{"compound": "cleavage of the Si-O bond of Si(CH3)2-O by HF in aqueous solution, ring Si(CH3)2O(SiH2O) (cluster model of a low-k organosilicate)", "system": "extra explicit waters: 3, etchant: 1 M, mechanism: associative", "method": "PBE0-D3(BJ)/SMD//B3LYP-D4", "remark": "this method missed its lab check", "relative Gibbs energy of the pre-reactive complex (25 °C, separated reactants as zero) [kJ mol⁻¹]": 23.0, "Gibbs free energy of the product complex relative to the separated reactants at 25 °C [kJ mol⁻¹]": -88.9}
{"compound": "luzonite Ga3AlAs4", "system": "Sn substitutional on Ga (SnGa), ordered phase of the alloy", "method": "DFT (r2SCAN)", "net atomic charge of Sn from Bader analysis, defect charge state +1 [e]": 0.86}
{"compound": "monoclinic hafnium(IV) oxide", "system": "pair made of a Ba substitutional on Hf and a Cu interstitial defect (Ba_Hf–Cu_i), charge -3, atom: Cu with 3 O at 1.94 to 2.47 Å and 4 Hf at 2.57 to 2.78 Å, part of the defect", "method": "HSE06 ΔSCF on r²SCAN geometries", "remark": "such values missed their lab check, which had only other elements", "Cu 2p core-level shift with respect to Cu_Hf in the -3 charge state [eV]": 2.05}
{"compound": "GeS2 in non-crystalline form", "system": "reaction S-S + H2O → S-OH + H-S of one molecule with one S-S bond, at one typical 2.06 Å bond, attacked S bonded to 1 S and 1 Ge, leaving S bonded to 1 S and 1 Ge at 102° to the bond", "method": "transition-state theory on r²SCAN+rVV10", "remark": "not checked against measurements; a learned potential made the glass; the highest of 2 saddles; no tunnelling or back reaction", "log10 prefactor (s⁻¹, incl. ZPE term, 900 °C)": 12.5}